{"compound": "bixbyite In2O3", "system": "chromium incorporated on the indium sublattice, charge +1, spin 1, on the In site with 6 O at a mean 2.19 Å, about C2 symmetry, nucleus: In with 6 O at 2.11 to 2.26 Å, 3.83 Å from the atom with the most spin, mean of 2 alike", "method": "r2SCAN on HSE06 geometries", "quadrupolar coupling constant CQ of ¹¹⁵In [MHz]": -148, "integrated spin magnetization in the atom's Voronoi volume [electrons]": 0.000}